Simulation summary

1. fluorine substituting for oxygen in amorphous InGaZnO₄ with a low density of 5.24 g/cm³, at an O site originally bonded to Ga at 1.82 Å, Zn at 1.90 Å, In at 2.11 Å: DD-PBE0 (remark: a learned potential made the glass; not checked against measurements; one site in one model) ΔE for filling V_O with ½F₂ (q = 0 → +1, E_F = E_CBM, negative if favorable) -3.69 eV, ΔE for filling V_O with ½F₂ (q = +2 → +1, E_F = E_CBM, negative if favorable) -5.65 eV
2. F_O defect in a-In-Zn-O (In/Zn = 1/5), at an O site originally bonded to Zn at 1.95 Å, Zn at 1.96 Å, Zn at 1.96 Å, Zn at 2.01 Å: HISS (remark: a learned potential made the glass; not checked against measurements; one site in one model) ΔE for filling V_O with ½F₂ (q = 0 → +1, E_F = E_CBM, negative if favorable) -4.67 eV, ΔE for filling V_O with ½F₂ (q = +2 → +1, E_F = E_CBM, negative if favorable) -4.45 eV
3. nitrogen substituting for oxygen in amorphous indium gallium zinc oxide (In:Ga:Zn = 3:2:1), at an O site originally bonded to Ga at 1.89 Å, Zn at 1.94 Å, In at 2.18 Å, In at 2.49 Å: r2SCAN (remark: a learned potential made the glass; not checked against measurements, and a related check on crystals missed; one site in one model) ΔE for filling V_O with ½N₂ (q = 0 → -1, E_F = E_CBM, negative if favorable) -0.03 eV, ΔE for filling V_O with ½N₂ (q = +2 → -1, E_F = E_CBM, negative if favorable) 0.30 eV
4. F on O's site in amorphous Ga2O3, at an O site originally bonded to Ga at 1.83 Å, Ga at 1.93 Å, Ga at 1.95 Å: HSE06 (remark: a learned potential made the glass; not checked against measurements; one site in one model) ΔE for filling V_O with ½F₂ (q = 0 → +1, E_F = E_CBM, negative if favorable) -4.03 eV, ΔE for filling V_O with ½F₂ (q = +2 → +1, E_F = E_CBM, negative if favorable) -5.16 eV
5. F_O defect in a-In-Zn-O (In/Zn = 5/1), at an O site originally bonded to Zn at 1.90 Å, In at 2.09 Å, In at 2.22 Å: r2SCAN (remark: a learned potential made the glass; not checked against measurements; one site in one model) ΔE for filling V_O with ½F₂ (q = 0 → +1, E_F = E_CBM, negative if favorable) -6.69 eV, ΔE for filling V_O with ½F₂ (q = +2 → +1, E_F = E_CBM, negative if favorable) -3.64 eV
6. fluorine substituting for oxygen in amorphous indium gallium zinc oxide (In:Ga:Zn = 2:1:1), at an O site originally bonded to Zn at 1.98 Å, In at 2.07 Å, In at 2.15 Å, In at 2.28 Å: HISS (remark: a learned potential made the glass; not checked against measurements; one site in one model) ΔE for filling V_O with ½F₂ (q = 0 → +1, E_F = E_CBM, negative if favorable) -4.16 eV, ΔE for filling V_O with ½F₂ (q = +2 → +1, E_F = E_CBM, negative if favorable) -5.07 eV
7. Cl_O defect in a-In-Ga-O (In/Ga = 1/2), at an O site originally bonded to Ga at 1.84 Å, Ga at 1.88 Å, In at 2.17 Å: HSE06 (remark: a learned potential made the glass; not checked against measurements; one site in one model) ΔE for filling V_O with ½Cl₂ (q = 0 → +1, E_F = E_CBM, negative if favorable) -1.94 eV, ΔE for filling V_O with ½Cl₂ (q = +2 → +1, E_F = E_CBM, negative if favorable) -0.59 eV
8. Cl_O defect in a-In-Zn-O (In/Zn = 2/1), at an O site originally bonded to In at 2.11 Å, In at 2.14 Å, In at 2.16 Å, Zn at 2.39 Å: DD-PBE0 (remark: a learned potential made the glass; not checked against measurements; one site in one model) ΔE for filling V_O with ½Cl₂ (q = 0 → +1, E_F = E_CBM, negative if favorable) -1.99 eV, ΔE for filling V_O with ½Cl₂ (q = +2 → +1, E_F = E_CBM, negative if favorable) -0.59 eV
9. N_O defect in a-In-Ga-O (In/Ga = 1/5), at an O site originally bonded to Ga at 1.85 Å, Ga at 1.90 Å, Ga at 1.91 Å: DD-PBE0 (remark: a learned potential made the glass; not checked against measurements, and a related check on crystals missed; one site in one model) ΔE for filling V_O with ½N₂ (q = 0 → -1, E_F = E_CBM, negative if favorable) -2.47 eV, ΔE for filling V_O with ½N₂ (q = +2 → -1, E_F = E_CBM, negative if favorable) -4.01 eV
10. nitrogen substituting for oxygen in amorphous indium gallium zinc oxide (In:Ga:Zn = 3:1:1), at an O site originally bonded to Zn at 1.96 Å, Zn at 2.06 Å, In at 2.08 Å, Zn at 2.14 Å: r2SCAN (remark: a learned potential made the glass; not checked against measurements, and a related check on crystals missed; one site in one model; in a larger cell the conduction band may take its electrons) ΔE for filling V_O with ½N₂ (q = 0 → -1, E_F = E_CBM, negative if favorable) 1.35 eV, ΔE for filling V_O with ½N₂ (q = +2 → -1, E_F = E_CBM, negative if favorable) 1.69 eV
11. N_O defect in a-In-Zn-O (In/Zn = 1/2), at an O site originally bonded to In at 2.11 Å, In at 2.13 Å, In at 2.26 Å, In at 2.32 Å: r2SCAN (remark: a learned potential made the glass; not checked against measurements, and a related check on crystals missed; one site in one model) ΔE for filling V_O with ½N₂ (q = 0 → -1, E_F = E_CBM, negative if favorable) 0.73 eV, ΔE for filling V_O with ½N₂ (q = +2 → -1, E_F = E_CBM, negative if favorable) 0.89 eV
12. fluorine substituting for oxygen in amorphous indium gallium zinc oxide (In:Ga:Zn = 5:1:3), at an O site originally bonded to Zn at 1.91 Å, Zn at 1.98 Å, In at 2.16 Å, In at 2.23 Å: DD-PBE0 (remark: a learned potential made the glass; not checked against measurements; one site in one model) ΔE for filling V_O with ½F₂ (q = 0 → +1, E_F = E_CBM, negative if favorable) -4.12 eV, ΔE for filling V_O with ½F₂ (q = +2 → +1, E_F = E_CBM, negative if favorable) -4.10 eV